wurtzite gallium(III) nitride (P6$_3$mc), Li$_{\mathrm{Ga}}$-H$_{\mathrm{i}}$, charge 0, spin 1/2, about Cs symmetry, nucleus: Ga with 4 N at 1.94 to 1.95 Å, 3.53 Å from the atom with the most spin by DD-PBE0 on HSE06 geometries (remark: the isotropic part lacks core polarization) -> Fermi contact term for ⁶⁹Ga -13.4 MHz, axial hyperfine coupling constant b of ⁶⁹Ga (with A∥ = a + 2b) 0.47 MHz
3C-gallium(III) phosphide, O$_{\mathrm{P}}$-Te$_{\mathrm{P}}$, charge +1, spin 1/2, about C1 symmetry, nucleus: Ga with 4 P at 2.36 Å, 3.87 Å from the atom with the most spin, the higher in isotropic coupling's size of 2 such by DD-PBE0 on HSE06 geometries (remark: this charge is never the stable one; the isotropic part lacks core polarization) -> Fermi contact term for ⁶⁹Ga 108 MHz, axial hyperfine coupling constant b of ⁶⁹Ga (with A∥ = a + 2b) 4.81 MHz
wurtzite aluminum nitride (P6$_3$mc), Ga$_{\mathrm{Al}}$-V$_{\mathrm{Al}}$, charge -2, spin 1/2, about Cs symmetry, nucleus: Ga with 4 N at 1.91 to 1.95 Å, part of the defect, 1.92 Å from the atom with the most spin by PBEsol on HSE06 geometries (remark: the isotropic part lacks core polarization) -> Fermi contact term for ⁶⁹Ga -72.2 MHz, axial hyperfine coupling constant b of ⁶⁹Ga (with A∥ = a + 2b) 3.17 MHz
zinc-blende GaAs (F-43m), Be on Ga's site next to a vacancy of As, charge -1, spin 1/2, about Cs symmetry, nucleus: Ga with 4 As at 2.45 to 2.46 Å, 4.14 Å from the atom with the most spin by r²SCAN on HSE06 geometries (remark: this charge is never the stable one; the isotropic part lacks core polarization; in a test radical the isotropic part was over 25% off the all-electron value) -> Fermi contact term for ⁶⁹Ga 126 MHz, axial hyperfine coupling constant b of ⁶⁹Ga (with A∥ = a + 2b) 6.01 MHz
monoclinic gallium(III) oxide, C$_{\mathrm{O}}$-Mg$_{\mathrm{Ga}}$, charge +2, spin 1/2, on the O site with 3 Ga at a mean 1.91 Å and the Ga site with 6 O at a mean 2.00 Å, about C1 symmetry, nucleus: Ga with 5 O at 1.88 to 2.05 Å, 2.49 Å from the atom with the most spin by r²SCAN on HSE06 geometries (remark: the isotropic part lacks core polarization; in a test radical the isotropic part was over 25% off the all-electron value) -> Fermi contact term for ⁶⁹Ga -34.4 MHz, axial hyperfine coupling constant b of ⁶⁹Ga (with A∥ = a + 2b) 6.69 MHz
alpha-aluminum oxide (R$\bar{3}$c), Ga$_{\mathrm{Al}}$-Y$_{\mathrm{Al}}$, charge +1, spin 1/2, about C1 symmetry, nucleus: Ga with 5 O at 1.84 to 2.10 Å, part of the defect, 2.44 Å from the atom with the most spin by PBEsol on HSE06 geometries (remark: the isotropic part lacks core polarization) -> Fermi contact term for ⁶⁹Ga -24.7 MHz, axial hyperfine coupling constant b of ⁶⁹Ga (with A∥ = a + 2b) 0.88 MHz
diamond cubic Si (Fd-3m), Ga on Si's site next to S on Si's site, charge 0, spin 1/2, about C3v symmetry, nucleus: Ga with 3 Si at 2.38 Å and 1 S at 2.59 Å, part of the defect, 4.0 Å from the atom with the most spin by hybrid DFT (HSE06) (remark: probably depends on the cell's size; the isotropic part lacks core polarization) -> Fermi contact term for ⁶⁹Ga 6.97 MHz, axial hyperfine coupling constant b of ⁶⁹Ga (with A∥ = a + 2b) 5.15 MHz